Computed values

Compound; Symmetry; Method; Remark; top zone-centre optical mode [cm-1]
tetragonal PtAg2Zn3; P4/mmm; HSE06; without LO-TO splitting; 191